formula & space group & theory & density of states within about 0.2 eV of the Fermi level [states/eV per atom] \\
\hline
cubic intermetallic MoCr4Al & F-43m & optPBE-vdW & 0.647 \\